Formula  Case  Theory  Remark  Interatomic distance between bonded O and C atoms [Å]  Height relative to the topmost heavy atom of the surface before adsorption [Å]
clean Al(111)  O atom (in CO; bonded to C) of the adsorbed product of the step W(CO)6 → W(CO)5* + CO*, adsorbate coverage of 0.91 per nm²  r2SCAN+rVV10  the product may have lower forms  1.14  3.2